DFT results

| Formula | Symmetry | System | Functional | Seebeck coefficient with 10¹⁸ electrons per cm³ at 300 K from the bands alone [μV/K] | Seebeck coefficient with 10¹⁸ holes per cm³ at 300 K from the bands alone [μV/K] |
|---|---|---|---|---|---|
| PbRa3O | P63/mmc, No. 194 | temperature: 300, doping: 18 | a constant relaxation time in r2SCAN with spin-orbit coupling | -15 | 140 |